aqueous reaction Si(CH3)2(OCH2CH3)(CH2OC(O)(C(CH3)(=CH2))) + H2O → Si(OH)(CH3)2(CH2OC(O)(C(CH3)(=CH2))) + CH3CH2OH, 1 M undissociated species in pure water, implicit solvent only | ωB97M-V/SMD//B3LYP-D4 (remark: checked against only a few measurements) | ΔG of reaction (25 °C) -10.7 kJ/mol | reaction electronic energy 1.1 kJ/mol
atomic O adsorbed on Al-terminated RuAl(100) precovered with 16.7 O per nm², slab area 1.07 × 10⁻¹⁴ cm² per cell | rev-vdW-DF2 (remark: the surface itself rearranges; the layer rearranges into a lower form than its reference; the layer has a lower arrangement that the search missed) | minimum adsorbate–surface O–Al distance 1.72 angstrom